Simulation summary

With DFT-LDA, we obtain for orthorhombic ordered W0.5Mo0.5 [#65] (remark: doubtful: it includes the strain energy of another functional's geometry) an energy relative to the Ama2 structure of -100.1 meV/atom.